First-principles data

r2SCAN+rVV10 predicts that t-phase Hf0.5Zr0.5O2 (space group P42/nmc) with 37.5 cation% Sn (relaxed lattice parameters and positions (zero stress), one Sn12Hf10Zr10O64 SQS, no configurational averaging) (remark: the tetragonal cell is distorted, and is tetragonal only on average) has a density of 7.789 g/cm³.

optB88-vdW//rev-vdW-DF2 gives conversion of the ring species cyclo[CH2CH2CH2CH2CH2CH2]* to cyclo[CH2CH2CH2CH2CH2CH]* with release of H* onto Mo(321) (remark: the same calculation in rev-vdW-DF2 missed its lab check) an activation barrier from the adsorbed reactant of 0.70 eV and an energy of the transition state relative to the gas-phase reactant of -0.06 eV.

r²SCAN gives an O atom (of a hydroxyl; neighbours In at 2.25 Å (which has 6 O), In at 2.33 Å (5 O), In at 2.42 Å (6 O); H at 0.988 Å; 0.99 Å from the defect) at interstitial H (charge -1; as a hydroxyl; nearest metals Zn at 2.6 Å, In at 2.8 Å, In at 2.9 Å, In at 3.1 Å and In at 3.1 Å) in amorphous 5:1:3 indium-gallium-zinc oxide (remark: not checked against measurements; a learned potential made the glass; metals trap two of the electrons, and in HSE06 such forms are almost never as stable as charge +1; includes a lasting rearrangement of the glass; without the cell's charged background, about 0.2 eV higher per unit of positive charge; with the core hole its sign may differ) an initial-state O 1s binding-energy shift (relative to its element's mean in the defect-free film) of -0.02 eV and an initial-state O 1s binding-energy shift (relative to the same atom without the defect) of -0.15 eV.

r2SCAN+rVV10 predicts that tetragonal P42/nmc Hf0.5Zr0.5O2 (on a (001) polar-phase template at +1% epitaxial strain, in its own energetically favored orientation, one Hf16Zr16O64 quasirandom configuration) (remark: not checked against measurements) has a shortest edge of the pseudocubic cell of 5.041 Å, a middle edge of the pseudocubic cell of 5.090 Å and a longest edge of the pseudocubic cell of 5.303 Å.

PBEsol ΔSCF on HSE06 geometries gives a Si atom (bonded to 1 O at 1.66 Å and 3 Si at 2.36 to 2.42 Å; 4.9 Å from the defect's centre; 0.7 Å into the Si0.75Ge0.25 from the interface) at interstitial H (charge +1; 1.0 Å into the amorphous SiO2 from the interface) in a stack of SiO2/strained-Si0.75Ge0.25(001) (in-plane lattice constant of Si) (remark: atoms' shifts narrowly missed their lab check; one small model of the interface; the alloy is an ordered stand-in; the frozen core made Si's shifts 12% too large in test molecules) a core-level Si 2p binding-energy shift (relative to the same atom without the defect) of 0.26 eV, an initial-state part of the Si 2p shift (relative to the same atom without the defect) of 0.29 eV and a final-state (screening) part of the Si 2p shift (relative to the same atom without the defect) of -0.03 eV.

PBEsol ΔSCF on r2SCAN+rVV10 geometries gives a surface Ta atom (bonded to 5 N, and to O of the adsorbate; 0.6 Å below the adsorbate-free surface's top heavy atom; one of 2 alike) beside reacted HCOOH (split into CHO2 (on Ta) and H (on N)) on bare cubic TaN(100), distorted (coverage 0.65 per nm²) (remark: its lab check passed, but had no case like this; the thin slab distorts; the surface is metastable, as it has a lower form; the slab is probably too thin, so it may be 0.4 eV off; other products may be lower) a core-level Ta 4f7/2 binding-energy shift (relative to the substrate's own line) of -0.03 eV.

rev-vdW-DF2 predicts that Cl_Bi defect in a free-standing BiOCl monolayer (remark: not checked against measurements) has a formation energy when neutral (from Cl2 gas and solid Bi) of 5.66 eV.

r²SCAN gives an O atom (of a hydroxyl; neighbours Zn at 1.96 Å (which has 4 O), In at 2.22 Å (6 O); H at 0.968 Å; 0.97 Å from the defect) at interstitial H (charge -1; as a hydroxyl; nearest metals Zn at 2.4 Å, Ga at 2.9 Å, In at 2.9 Å, In at 2.9 Å and In at 3.0 Å) in amorphous 2:1:1 indium-gallium-zinc oxide (remark: not checked against measurements; a learned potential made the glass; it may ionize in a larger cell; metals trap two of the electrons, and in HSE06 such forms are almost never as stable as charge +1; without the cell's charged background, about 0.2 eV higher per unit of positive charge; with the core hole its sign may differ) an initial-state O 1s binding-energy shift (relative to its element's mean in the defect-free film) of -0.38 eV and an initial-state O 1s binding-energy shift (relative to the same atom without the defect) of -0.07 eV.